First-principles data

r2SCAN-D4//ωB97X-D3(BJ) run on electron-impact fragmentation of Sn(O)H gas into the cation SnH⁺ and the atomic anion O⁻ (remark: not checked against measurements) finished: 0 K thermochemical threshold energy = 9.82 eV
transition-state theory on optB88-vdW//r2SCAN+rVV10 run on clean Mo(110), MoOF4 adsorbed on a full inhibitor layer of bis(dimethylamino)dimethylsilane (bound by SiMe2(NMe2)2 → SiC6H17N2* + ½ H2; 2.0 per nm²), cell footprint 1.54 nm² (remark: not checked against measurements; the inhibitors move aside, over an unknown barrier; with estimated vibrations) finished: activation energy of non-dissociative desorption at 400 °C (Arrhenius) = 3.45 eV, 250 °C rate constant for desorption as the intact molecule, as log10(k/s⁻¹) = -16.1, 400 °C rate constant for desorption as the intact molecule, as log10(k/s⁻¹) = -8.6, 550 °C rate constant for desorption as the intact molecule, as log10(k/s⁻¹) = -3.9
HSE06 on r2SCAN+rVV10 geometries run on orthorhombic Pca2₁ ZrO2, (001) film, -2% epitaxial strain (remark: not checked against measurements) finished: calculated band gap E_g = 5.49 eV
scalar-relativistic r2SCAN run on isolated neutral Br–Nb atom pair, stationary Br atom bombarded by Nb at the stated lab energy, classical treatment, repulsive wall only, lowest state found (remark: not checked against measurements) finished: nuclear stopping cross-section ε_n at an incident energy of 216 eV = 514 eV Å², nuclear stopping cross-section ε_n at an incident energy of 649 eV = 954 eV Å², nuclear stopping cross-section ε_n at an incident energy of 2163 eV = 1670 eV Å², nuclear stopping cross-section ε_n at an incident energy of 6488 eV = 2650 eV Å²